Crystal & Symmetry & Case & Functional & Calculated band gap [eV] \\
\hline
TiNbO4 & Cmmm, #65 & (010)-oriented surface, 6.8-Å-thick slab & vdW-DF-C09 & 0.0 \\